H-terminated Si(001)-(2×1), reaction Si2H6(g) + H* → Si2H5* + H2(g) (exchange with a surface group; the molecule's Si atom gives one of its own H atoms to the leaving group, and takes the surface's) at a surface Si atom, A = 2.36 nm² per surface cell
functional: r2SCAN+rVV10
bond distance of the new Si-Si bond in the product state: 2.35 Å
r(Si-H), bond formed, in the product geometry: 1.49 Å

otherwise H-terminated Si₀.₂₅Ge₀.₇₅(001)-(2×1), coherently strained to Si (−3.0% strain), reaction SiHCl3(g) → SiHCl2* + Cl* (dissociative adsorption) at the two atoms of one dimer (bare Si and bare Si), A = 2.36 nm² per surface cell
functional: r2SCAN+rVV10
remark: one random arrangement of the alloy
bond distance of the new Si-Si bond in the product state: 2.33 Å
r(Cl-Si), bond formed, in the product geometry: 2.08 Å